First-principles data

We ran r2SCAN+rVV10 on a 3-atom Ni cluster on Si(100)-(2×1), with one H on each dimer atom (lowest form found, including any reaction with the surface) (remark: an atom lies within the surface; it reacts with the surface, and a lower structure may well be missing) and found that its shortest Ni-Ni distance in the cluster is 2.47 Å, its shortest interatomic distance to H in the surface is 1.67 Å, its sum of the Hirshfeld spin moments of the cluster atoms is 0.0 μB and its cluster/support interaction energy with the isolated cluster kept at its adsorbed geometry (positive for attraction) is 9.03 eV. We ran DFT (PBEsol) on the point defect Ag_{i} in polar orthorhombic hafnia (Pca2_1) (at the global minimum of its migration energy profile) (remark: a rival form or path lies close; not checked against measurements) and found that its relaxation volume at charge +1, Fermi level at the top of the valence band is 16.3 Å^3 and its relaxation volume at charge +1, Fermi level at the bottom of the conduction band is 18.2 Å^3. We ran DFT (r2SCAN) on O interstitial defect in amorphous In2O3 (charge 0, as a peroxide ion, with O bonded to In at 2.17 Å, In at 2.46 Å, In at 2.46 Å, and O bonded to In at 2.12 Å, In at 2.22 Å) (remark: a learned potential made the glass) and found that its internuclear separation of the bonded O–O pair is 1.496 Å, its highest harmonic vibrational frequency of the defect atoms (host fixed) is 858 1/cm and its average Bader effective charge of the O in question is -0.72 e. We ran DFT (r2SCAN) on the point defect Na_{i} in tetragonal PTO (P4mm) and found that its Q_Bader(Na), q = +1 is 0.83 e. When 3C-SiC:Te (F-43m, 0.926% of C sites, [Te] = 4.5×10²⁰ cm⁻³) (neutral dopants on a regular lattice, r2SCAN cell of the dopant-free crystal) is calculated with DFT (r2SCAN) (remark: the same calculation in HSE06 missed its lab check), the [m_opt(SOC) − m_opt(no SOC)]/m_opt(no SOC) for the rigid-band pristine host with the same number of electrons is 0.0 %. When copper on the gallium sublattice at the Ga-core 30° Shockley partial dislocation in gallium arsenide (F-43m) (Burgers vector 1/6⟨112⟩, line along ⟨110⟩, glide plane (111), core structure: glide set, with its core atoms paired along the line, one defect per 16.0 Å of line) is calculated with HSE06 on r2SCAN geometries (remark: the same calculation in r2SCAN missed its lab check in Si), the defect–dislocation interaction energy at EF = Eg/2 above the VBM, attraction counted as positive, charge 0 at the core and -2 in bulk is 0.90 eV, the dislocation binding energy of the defect with charge 0, positive if attractive is 1.66 eV and the dislocation binding energy of the defect with charge -2, positive if attractive is -0.03 eV. When thermally activated ALD of PtSi using PtCl2(CO)2/SiH2Cl2 cycles on PtSi(011) terminated by silicon (cell edges b < a < c) (doses: 10 Pa for 2 s then 100 Pa for 10 s, with 5 s purges) is calculated with a mean-field microkinetic model on RPBE//rev-vdW-DF2 (worse than guessing on published processes) (remark: this model missed its lab check; growth from the precursor alone may be false; the model has no sink for the precursor's carbon, so any that stays limits growth; some by-products' volatility is assumed; saturation is unsure, as dense layers rebuild the surface; no growth of PtSi, with solid C favoured; that may be false, as this functional puts deposition too far uphill), the net Pt GPC at 200 °C is 0.00 atoms/nm² and the net Si GPC at 200 °C is 0.00 atoms/nm². When gaseous FeCl⁺ (quintet, cation of: iron monochloride) is calculated with ωB97X-D3(BJ), the Hirshfeld atomic charge of Fe is 1.01 e, the Hirshfeld atomic charge of Cl is -0.01 e, the net Hirshfeld spin population at the Fe site is 3.70 and the net Hirshfeld spin population at the Cl site is 0.30.